Computed values

With MS-B86bl, we obtain for CaPbZr2O6 (Imm2) an electron effective mass of 0.55 m_e.